Simulation summary

At the PBEsol level, TaNbO5 in Pmmm (remark: doubtful: the cells may differ in a second way, such as a distortion that only some of them made, so their differences needn't come from the stated change) shows a mean NN distance of 1.929 Å.
According to PBE, Mg2Hg3Zn3S8 in P3m1 (on the lattice of Cd2Hg3Zn3S8) has a mean NN distance of 2.465 Å and a mean distance between the magnesium site and the 4 closest atoms of 2.488 Å.
At the PBEsol level, MnNiB2P2 in Pm (+2.4% biaxial strain in the (010) plane, other dimensions held) shows a mean NN distance of 2.039 Å, a shortest P–neighbor distance in the first coordination shell of 1.986 Å and a largest P–ligand distance in the first coordination shell of 2.457 Å.
At the PBE level, an isolated sheet of nickel difluoride (NiF2) shows a mean NN distance of 2.041 Å, a vertical height h between the lowest and highest atoms of 1.971 Å, a unit-cell edge length a of 3.097 Å and a mean distance between the fluorine site and the 3 closest atoms of 2.041 Å.
At the PBE level, Zr3ScSi4 in Imm2 (biaxially strained by +3% in the (001) plane, cell otherwise fixed) shows a mean NN distance of 2.641 Å, a shortest Sc–neighbor distance in the first coordination shell of 2.759 Å and a largest Sc–ligand distance in the first coordination shell of 2.975 Å.
At the PBEsol level, GaBAs2 in P3m1 (in the unit cell of GaBP2) shows a mean NN distance of 2.113 Å and an As-site bond distance averaged over the first neighbor shell of 2.151 Å.
At the PBE level, Zr2GeSiO8 in I-4 (+1.6% uniaxial strain along [100], other dimensions held) shows a mean NN distance of 1.809 Å, a shortest Si–neighbor distance in the first coordination shell of 1.680 Å and a largest Si–ligand distance in the first coordination shell of 1.681 Å.
According to r²SCAN, VGaMg2P4 in I-4 (biaxially strained by +2% in the (100) plane, cell otherwise fixed) has a mean NN distance of 2.374 Å, a shortest Mg–neighbor distance in the first coordination shell of 2.597 Å and a largest Mg–ligand distance in the first coordination shell of 2.607 Å.